* neutral Ta atom interacting with a second neutral Ta atom in vacuum, lowest state found, referenced to the free atoms: scalar-relativistic r2SCAN (remark: not checked against measurements; lacks spin-orbit coupling, which matters here) interaction energy at a separation of 1.8 Å -0.528 eV, interaction energy at a separation of 2 Å -3.449 eV
* amorphous 3:1:1 indium-gallium-zinc oxide, Ga atom (neighbours O at 1.81, 1.82, 1.87 and 1.87 Å; nearest metal In at 3.00 Å), undefected host, quenched structure no. 3: r2SCAN ΔSCF (remark: not checked against measurements; a learned potential made the glass) Ga 2p core-level shift (CLS) from the mean Ga binding energy in the pristine film -0.07 eV
* the gas-phase dissociative ionization e⁻ + Ni(CO)2(N2) → Ni(CO)2⁺ + N2 + 2 e⁻: r2SCAN-D4//ωB97X-D3(BJ) (remark: not checked against measurements; the double hybrid and the other functionals disagree) thermodynamic energy threshold E_thr at 0 K 9.19 eV
* the reaction SiFI2* → SiFI* + I* on Si-terminated tetragonal MoSi2(112): harmonic transition-state theory on RPBE//rev-vdW-DF2 decadic logarithm of the forward rate coefficient in s⁻¹ at 200 °C 11.9, decadic logarithm of the forward rate coefficient in s⁻¹ at 300 °C 12.0, decadic logarithm of the forward rate coefficient in s⁻¹ at 400 °C 12.1, log10 of the reverse rate constant in s⁻¹ at 300 °C, per site at unit coverages 8.2